1. tetragonal MoReO₆ [P4/mmm, no. 123], -2% equibiaxial strain in (001): PET-MAD-S 1.6 (machine-learned potential) V/N 13 Å3/atom